Task: estimate the PBEsol ΔSCF on r2SCAN+rVV10 geometries result for a Si atom (bonded to 3 Rh of the surface) of intact adsorbed SiH2 on bare Rh(111) (coverage 1.01 per nm²) (remark: not checked against measurements; partly dissociated, with a bond stretched by over 18%; at best metastable, as a reacted form is lower).
Answer: work-function-corrected Si 2p3/2 binding energy shift vs. Si with 2 bonded H neighbours in SiH2 vapour (Φ of the adsorbate-free surface added) -3.93 eV

Q: What does r2SCAN+rVV10//rev-vdW-DF2 give for the decomposition of surface-bound SiH4 to surface-bound SiH3 and H on Si-terminated CoSi2(111) bearing a Cp precoverage of 4.0 per nm² (supercell area of 1.49 nm²) (remark: the same calculation in rev-vdW-DF2 missed its lab check on clean surfaces' barriers; the layer has a lower arrangement that the search missed; the barrier may be too high, as the path starts above the reactants' lowest state; the saddle has no imaginary mode on a rigid slab; the layer rearranges into a higher form than its reference, and a lower one may exist; DFT didn't follow the whole path)?
A: The activation energy from the adsorbed reactant is 0.61 eV and the transition-state energy referenced to the vapor-phase reactant is 0.34 eV.

Task: estimate the RPBE result for an adsorbed manganese cluster of 2 atoms on clean NiAl(110) (most favorable adsorption geometry found, cluster unreacted with the surface) (remark: the same calculation in r2SCAN+rVV10 missed its lab check).
Answer: average adatom–adatom binding energy per atom of the cluster, isolated-adatom reference (positive = attractive) 0.02 eV, adatom detachment energy (one atom, final state an isolated adatom) 0.03 eV and cohesive energy per atom of the adsorbed cluster, including its bonding to the surface, vs. free atoms (positive = bound) 2.33 eV

Q: What does HSE06 ΔSCF give for a Si atom (bonded to 1 H at 1.67 Å, 3 Si at 2.34 Å and 1 Ge at 2.59 Å; bonded to the added H; 7.8 Å into the Si0.75Ge0.25 from the other interface) at interstitial H (charge -1; 7.7 Å into the Si0.75Ge0.25 from the interface) in a stack of pseudomorphic silicon on Si0.75Ge0.25(001) (remark: atoms' shifts narrowly missed their lab check; one small model of the interface; the frozen core made Si's shifts 12% too large in test molecules)?
A: The Si 2p binding energy minus its average over interior sites of the Si0.75Ge0.25 without the defect is -0.42 eV.

Q: What does PBEsol ΔSCF on HSE06 geometries give for an N atom (bonded to 3 Ga at 1.87 to 2.02 Å and 1 Al at 1.91 Å; 3.2 Å from the defect's centre; 1.0 Å into the Al0.25Ga0.75N from the interface at the Ga face (0001) of GaN) at an N vacancy (charge +3; 1.0 Å into the Al0.25Ga0.75N from the interface at the Ga face (0001) of GaN) in a stack of Al0.25Ga0.75N/GaN(0001) with the Al0.25Ga0.75N coherently strained to the substrate (remark: atoms' shifts narrowly missed their lab check; one small model of the interface; the alloy is an ordered stand-in)?
A: The N 1s CLS vs. the same atom with the defect absent is 1.14 eV, the N 1s core-level shift in the initial-state approximation, with respect to the same atom in the absence of the defect is 1.26 eV and the final-state contribution to the N 1s core-level shift relative to the same atom without the defect is -0.12 eV.

Task: estimate the rev-vdW-DF2 result for the band of the O-H stretch of weakly hydrogen-bonded OH bonded to Si (the higher in wavenumber of 2 such; 2 modes per cell) at the reacting site before the step Hf-O-H* + ZrCl4 → Hf-O-ZrCl3* + HCl (earlier: HfCl4 binds at O-H and loses Cl as HCl, then H2O replaces the grafted group's Cl with OH, releasing HCl (three times)) on α-cristobalite SiO2(101) with 4.9 single silanols per nm² (1.6 nm² cell) (remark: not checked against measurements).
Answer: infrared intensity per cell for polarization perpendicular to the surface 16 km/mol

Q: What does HSE give for a B antisite on the N site neighboring a vacant N site in h-boron nitride (at the measured lattice, charge 0, spin 1/2, about Cs symmetry, nucleus: B with 1 N at 1.49 Å and 1 B at 1.63 Å, 1.63 Å from the atom with the most spin)?
A: The spin-up minus spin-down electron count in the atom's Voronoi cell is 0.227 electrons, the integrated s spin density inside the atomic PAW sphere is 0.007 electrons and the p-orbital spin population in the atom's PAW sphere is 0.092 electrons.

Q: What does optB86b-vdW on r2SCAN geometries give for interstitial Au in W2C in P-31m (remark: not checked against measurements)?
A: The solution energy of Au relative to bulk Au is 5.75 eV.

Q: What does HSE give for substitutional W on the Hf site in hafnia (HfO2) in Pca21 (charge 0, spin 1, about C1 symmetry, nucleus: W with 7 O at 2.04 to 2.25 Å, part of the defect and with the most spin) (remark: the electron may be partly the host's own)?
A: The spin-up minus spin-down electron count in the atom's Voronoi cell is 1.532 electrons, the integrated s spin density inside the atomic PAW sphere is 0.070 electrons, the p-orbital spin population in the atom's PAW sphere is 0.006 electrons, the d-projected spin magnetization within the atom's PAW sphere is 1.460 electrons and the N_f↑ − N_f↓ in the atom's PAW sphere is 0.001 electrons.

Task: estimate the RPBE result for Ta at the coincidence interface of Cu(111) with O-terminated α-quartz SiO2(0001) (one solute atom per 0.66 nm², matched at 4:1 surface cells, rotated by 0°, SiO2 strained by 2.8% and 2.8%) (remark: the same calculation in r2SCAN missed its lab check; an idealized interface, with no sites tried inside the SiO2; may depend strongly on the coverage; the conductor would break within itself first; the bare oxygen-rich face may have a lower form).
Answer: solute-induced change in the work of separation per solute atom in the Rice-Wang model, solute on the Cu side after fracture (negative = embrittling) 1.84 eV

Task: estimate the RPBE on rescaled r2SCAN geometries result for argon trapped by the aluminum vacancy in Ru2Al3 in I4/mmm (vacancy-trapped Ar, energetically preferred among inequivalent Al sites, 5 Ru and 9 Al nearest neighbours, vacancy creation counted, relative to Ar gas, extracted Al to the pure element) (remark: not checked against measurements).
Answer: solution energy without ZPE correction 8.75 eV and ZPE-corrected solution energy (ZPE from r2SCAN) 8.79 eV

Q: What does TASK give for O-vacancy defect near the interface of an amorphous ZrO2 film on amorphous SiO2 (0.6 Å from interface 2 in a-ZrO2, coordinated by 1 Si and 2 Zr) (remark: one site in one model; a metastable level in HSE06; a nearby site is lower; a lower state of another sort isn't counted; includes a wider rearrangement of the stack; the same calculation in HSE06 missed its lab check)?
A: The E_t − E_v (+1/0), a-ZrO2 is 2.29 eV.

Task: estimate the r2SCAN+rVV10 result for the band of the symmetric N-H stretch of weakly hydrogen-bonded NH2 bonded to Si (one mode per cell) at the reacting site before the step N-H* + SiHCl3 → N-SiHCl2* + HCl on (0001)-oriented β-Si3N4 with 6.0 NH2 and 6.0 NH surface species per nm² (1.5 nm² surface cell) (remark: such values missed their lab check in r2SCAN+rVV10).
Answer: harmonic frequency 3499 1/cm and harmonic frequency with H replaced by D 2529 1/cm

Q: What does HSE06 on r2SCAN geometries give for a Zn atom (neighbours O at 1.90, 1.98 and 2.04 Å; H at 1.72 Å; nearest metal Ga at 2.91 Å; 1.72 Å from the defect) at interstitial H (charge -1; as H on metal; nearest metals Zn at 1.7 Å, Zn at 1.7 Å, Ga at 2.5 Å, Ga at 3.1 Å and Ga at 3.3 Å) in Ga-Zn-O in the amorphous phase (Ga:Zn at. ratio 2:1) (remark: such values missed their lab check; a learned potential made the glass; usually not the lowest form at this charge; includes a lasting rearrangement of the glass)?
A: The QCC C_Q for Zn-67 is 13.3 MHz and the η_Q is 0.79.

Task: estimate the r2SCAN+rVV10 result for a C atom (in C4H10AlO; bonded to H, O and 2 C) of reacted AlMe2(OiPr) (split into C4H10AlO (on Ga and O) and CH3 (on Ga)) on clean β-Ga2O3(010) surface (coverage = 0.73/nm2) (remark: the surface is metastable, as it has a lower form; other products may be lower).
Answer: C–H bond length 1.10 Å, C–O bond length 1.45 Å, interatomic distance between bonded C atoms 1.51 Å and height h above the top non-H atom of the adsorbate-free slab 2.8 Å

Task: estimate the transition-state theory on rev-vdW-DF2//r2SCAN+rVV10 result for the reaction Al(CH3)3(g) → Al(CH3)2* + CH3* (dissociative adsorption; Al(CH3)2 goes to the Sb atom and CH3 to the In atom) at two bonded surface atoms (bare In and bare Sb) on unpassivated clean InSb(110) surface (1.80 nm² supercell) (remark: r2SCAN+rVV10 missed its lab check on barriers).
Answer: log₁₀ of the rate of crossing the barrier from the gas, per free site, in s⁻¹, at p = 1 Torr and T = 300 °C 0.8, log₁₀ of the rate of crossing the barrier from the gas, per free site, in s⁻¹, at p = 1 Torr and T = 400 °C 0.7, log₁₀ of the rate of crossing the barrier from the gas, per free site, in s⁻¹, at p = 1 Torr and T = 500 °C 0.7, lg(k/s⁻¹), adsorbed state → TS, at 300 °C 9.0, lg(k/s⁻¹), adsorbed state → TS, at 400 °C 9.6 and lg(k/s⁻¹), adsorbed state → TS, at 500 °C 10.0

Q: What does G0W0@ωB97X-D3(BJ)//ωB97X-D3(BJ) give for gaseous CoClBr (name: bromochlorocobalt) (remark: not checked against measurements)?
A: The negative of the energy of occupied level 1 relative to vacuum, counted from the highest, degenerate levels grouped is 11.1 eV, the negative of the energy of occupied level 2 relative to vacuum, counted from the highest, degenerate levels grouped is 11.1 eV, the negative of the energy of occupied level 3 relative to vacuum, counted from the highest, degenerate levels grouped is 11.3 eV, the negative of the energy of occupied level 4 relative to vacuum, counted from the highest, degenerate levels grouped is 12.1 eV, the negative of the energy of occupied level 5 relative to vacuum, counted from the highest, degenerate levels grouped is 12.2 eV and the negative of the energy of occupied level 6 relative to vacuum, counted from the highest, degenerate levels grouped is 12.2 eV.

Q: What does LAK on r2SCAN geometries give for a Ga atom (bonded to 4 O; 3.31 Å from the defect) at interstitial H (charge +1; as a hydroxyl; nearest metals In at 2.7 Å, Zn at 2.7 Å, Zn at 2.8 Å, In at 2.8 Å and In at 2.9 Å) in amorphous In-Ga-Zn oxide (In:Ga:Zn = 4:1:1) (remark: such values missed their lab check; a learned potential made the glass)?
A: The quadrupole interaction constant C_Q of the ⁷¹Ga nucleus is 10.9 MHz.

Q: What does r²SCAN give for vanadium (V, which isn't a vacancy) on Zr's site in monoclinic ZrO2 in P21/c (net spin 1 μB at charge 0 and 2 μB at charge -1) (remark: the host also self-traps holes; such values missed their lab check)?
A: The emission linewidth at 0 K for hole capture by the -1 charge state is 0.51 eV.

Q: What does r²SCAN give for substitutional Hg on the Sn site in rutile stannic oxide in P42/mnm (minimum-energy configuration at every charge state) (remark: not checked against measurements)?
A: The relaxation volume in charge state 0 is 4.9 Å^3.

Task: estimate the rev-vdW-DF2 result for RuO adsorbed on the Al/Ru termination of RuAl(110) (remark: some starts fell apart, so it may be short-lived).
Answer: shortest ruthenium-ruthenium bond from adsorbate to surface 2.38 Å, d_min(Ru–Al), adsorbate Ru to surface Al 2.67 Å and adsorbate Ru–O bond length 1.70 Å

Task: estimate the HISS result for Ni on La's site in hexagonal La2O3 in P-3m1 (net spin 2 μB at charge -1 and 1 μB at charge -2, in a metastable form at charge -1) (remark: it has rearranged away from the named sites; the host also self-traps holes; such values missed their lab check).
Answer: photon energy of vertical emission on hole capture at charge -2, if radiative 2.57 eV and E_opt (vertical), hole photoionization to the valence band from charge -1 5.11 eV

Q: What does r2SCAN ΔSCF on r2SCAN+rVV10 geometries give for a C atom (in a molecule with no bond to the surface; bonded to H, 2 C and Ru; one of 10 alike) of intact adsorbed RuCp2 on amorphous Al2O3 with 7.2 OH per nm² (coverage 0.90 per nm²) (remark: not checked against measurements; one small patch, and a learned potential made the glass; the surface is metastable, as it has a lower form)?
A: The core-level C 1s binding-energy shift (relative to C bonded to H, 2 C and Ru in gaseous RuCp2) is -0.67 eV, the initial-state part of the C 1s shift (relative to C bonded to H, 2 C and Ru in gaseous RuCp2) is 0.16 eV and the final-state (screening) part of the C 1s shift (relative to C bonded to H, 2 C and Ru in gaseous RuCp2) is -0.83 eV.

Q: What does RPBE//r2SCAN+rVV10 give for the reaction La* + DME(g) → La(DME)* (DME = 1,2-dimethoxyethane) at a top La atom (originally bonded to 8 Cl) on (10-10) LaCl3 surface (1.96 nm² supercell) (remark: not checked against measurements)?
A: The reaction energy of ligand uptake is 0.05 eV.